First-principles data

Within DFT (PBEsol), Nb3Al5 (Pmmm) (+1.5% biaxial strain in the (001) plane) is found to have an atomic volume of 16 A^3/atom.

Within DFT (PBE), chalcopyrite copper gallium telluride ((001) in-plane biaxial strain of +0.8%) is found to have an elastic strain energy of 0.783 meV per atom and a mean in-plane normal stress in the tension-positive convention of 0.536 GPa.

Zn2Sb (P4/nmm, #129) was studied in DFT (PBE) (remark: doubtful), where its unit cell dimension c equals 6.393 Å.

Ti6CN5 (P-3m1) was studied in DFT (PBEsol) (remark: doubtful: it includes the strain energy of another functional's geometry), where its formation enthalpy equals -1.7 eV atom⁻¹.

Within PET-OMAD-S (machine-learned potential), Al10MoW (P312, #149) (-1.5% [11-20] uniaxial strain) is found to have an elastic strain energy of 2.338 meV per atom and an axial stress under uniaxial loading (tensile positive) of -3.394 GPa.

AlInNa2 (F-43m, #216) was studied in DFT (PBEsol), where its minimum optical phonon frequency ω_min at the Γ point (imaginary modes negative) equals 131.8 cm^-1.

MoOs2Al (Fm-3m) was studied in r2SCAN+rVV10, where its atomic volume equals 14 A^3/atom.

Within PET-OMat-S (machine-learned potential), wurtzite cadmium telluride ((0001) in-plane biaxial strain of +3%) is found to have an elastic strain energy of 12.64 meV per atom and a mean in-plane normal stress in the tension-positive convention of 1.803 GPa.

Within optB88-vdW, Mg3STe2 (P-3m1, #164) is found to have a computed band gap of 0.5 eV.

VHfO4 (Pc, #7) (ferromagnetic (001) sheets with alternating magnetization) was studied in RPBE (remark: doubtful: it includes the strain energy of another functional's geometry), where its energy relative to the ferromagnetically initialized configuration equals 39.01 meV per V atom.

delta-WN (P-6m2) (-1% uniaxial strain along [1-100]) was studied in DFT (PBEsol) (remark: without LO-TO splitting), where its highest-frequency Γ mode without LO–TO splitting equals 486 cm^-1.

Within vdW-DF-cx, Cd2Mg3O5 (I4/mmm, #139) ((100) in-plane biaxial strain of +2.4%) is found to have an elastic strain energy of 11.28 meV per atom and a mean in-plane normal stress in the tension-positive convention of 6.399 GPa.

Within r2SCAN+rVV10, BiNbLi2O6 (R-3, #148) is found to have a computed minimum direct band gap of 2.235 eV.

Within r2SCAN+rVV10, ZrS2 (zirconium disulfide) (P-3m1, #164) (lattice parameters set to TiS2 values) is found to have a minimum optical phonon frequency ω_min at the Γ point (imaginary modes negative) of 164.6 cm^-1.

Within PET-OMat-S (machine-learned potential), NdIrGe3 (I4mm) is found to have a compression modulus of 98 GPa.

Zr3HfS8 (C2/c, #15) was studied in DFT (PBEsol), where its reciprocal of the direction-averaged inverse hole effective mass equals 0.306 m0.

Ti4Co2Ge5 (Ibam, #72) was studied in DFT (PBE), where its computed E_CBM − E_VBM over the mesh k-points only (may exceed the true Eg, taken as 0 if below 0.1 eV) equals 0.00 eV.

ScYBN3 (Imm2, #44) was studied in hybrid DFT (HSE06), where its computed band gap equals 1.8 eV.

Within DFT (LDA), L10 FeNi (P4/mmm, #123) is found to have a total DOS at the Fermi energy of 0.693 states/eV per atom, a ⟨vF⟩ of 4.091 10⁵ m/s, a spin polarization P close to the Fermi level of -5.75 % and a largest single-site spin moment (m_max) of 2.275 μB. In experiments on Fe0.5Ni0.5 (alloy, Fm-3m), the ordered moment is 2.54 μB (single crystal, for Fe, 300 K, disordered, neutron scattering).

In4Ag2LiNaS8 (C2, #5) ((001) in-plane biaxial strain of +3%) was studied in HSE06@PBE, where its computed minimum direct band gap equals 2.072 eV.

Within GFN1-xTB (tight binding), Al4PAs2Sb (I-42m, #121) is found to have a compression modulus of 70 GPa.

MgI2 (magnesium iodide) (R-3m, #166) ((0001) in-plane biaxial strain of +1.5%) was studied in PET-OMat-S+D3(BJ) (machine-learned potential) (remark: without LO-TO splitting), where its highest-frequency Γ mode without LO–TO splitting equals 258 cm^-1.

ZnGeCSe (I212121) (at 10 GPa) was studied in DFT (PBEsol), where its atomic volume equals 15 A^3/atom.

Within PBE+D3(BJ), MoNbS2Se2 (R3m, #160) is found to have a density of states N(E) averaged over approximately EF ± 0.2 eV of 0.450 states/eV per atom.